DFT results

We ran RPBE on O2 on O-precovered W(110) (half monolayer, threefold hollows, 2×1 periodicity) (coverage 0.88 per nm², reacted: split into 2 × O (on W), 1 O-O bond opened) (remark: not checked against measurements; other products may be lower) and found that its adsorption energy of the reacted state relative to the gas-phase molecule (negative if exothermic) is -6.88 eV.
When Al_In + H near the interface of amorphous Al2O3 on amorphous In3GaZn2O8 (6.6 angstroms inside the In3GaZn2O8 (amorphous) from interface 1) is calculated with HSE06 (remark: one site in one model), the integrated spin density in charge state +3 is 0.00 Bohr magnetons.
We ran harmonic transition-state theory on r2SCAN+rVV10//rev-vdW-DF2 on the H-transfer step from adsorbed CH3CHCH to the Co(0001) surface, CH3CHCH* → CH3CCH* + H* (remark: the same calculation in rev-vdW-DF2 missed its lab check on barriers) and found that its log10 k_f(200 °C) in s⁻¹ is 12.2, its log10 k_f(300 °C) in s⁻¹ is 12.2, its log10 k_f(400 °C) in s⁻¹ is 12.3 and its log10 k_b (s⁻¹ per site, unit coverages) at 300 °C is 3.7.
We ran HSE06 on N-decorated O vacancy near the interface of amorphous HfO2 on amorphous InGaZn4O7 (6.7 angstroms inside the InGaZn4O7 (amorphous) from interface 1) (remark: one site in one model; a lower structure may be missing; not checked against measurements) and found that its dissociation energy for release of a free N atom, E_F = E_CBM of a-InGaZn4O7 is 3.87 eV.
We ran ωB97M-V//ωB97X-D3(BJ) on the gas-phase dissociative ionization e⁻ + C2F → CF + C⁺ + 2 e⁻ (parent molecule: fluoroethynyl radical) (remark: not checked against measurements) and found that its reaction threshold energy from thermochemistry at 0 K is 16.57 eV.
When interstitial F in amorphous In-Ga-Zn-O with an In:Ga:Zn atomic ratio of 2:2:1 (fluoride site in the -1 state, F–cation distances 1.96 Å (Zn) and 2.10 Å (In), E_F at the CB edge, ref. ½F2) is calculated with HSE06 (relaxed in HSE06) (remark: a learned potential made the glass; not checked against measurements; one site in one model), the formation energy at charge -1 is -3.35 eV.
We ran r2SCAN+rVV10//rev-vdW-DF2 on the reaction CHNH* → CH* + NH* on Al/Ni-terminated NiAl(110) (remark: not checked against measurements) and found that its surface reaction energy ΔE, each adsorbate in its own cell is -0.37 eV.
We ran PBEsol ΔSCF on r2SCAN+rVV10 geometries on a Cl atom (bonded to Si, and to Ti of the surface; one of 2 alike) of intact adsorbed SiHCl3 on pristine (001) facet of C54-type TiSi2 (areal coverage of 0.64 per square nanometer) (remark: not checked against measurements; the thin slab distorts; the surface is metastable, as it has a lower form; at best metastable, as a reacted form is lower) and found that its Cl 2p3/2 core-level shift (CLS) from Cl bound to Si in gas-phase SiHCl3 after conversion to the vacuum scale by adding the adsorbate-free surface's work function is -1.80 eV.